{"formula": "the reaction Ru(acac)2(CO)2* → Ru(acac)2(CO)* + CO* on Al-terminated RuAl(100)", "case": "acac: acetylacetonate", "xc": "rev-vdW-DF2", "remark": "this method puts whole depositions too far uphill", "energy change of the surface reaction, each species adsorbed on its own [eV]": -0.99}
{"formula": "dissociative electron capture by gaseous C6F6 to give C6F5 + F⁻", "case": "parent molecule: hexafluorobenzene", "xc": "ωB97M-V//ωB97X-D3(BJ)", "remark": "not checked against measurements", "thermochemical threshold E_th(0 K) [eV]": 1.97}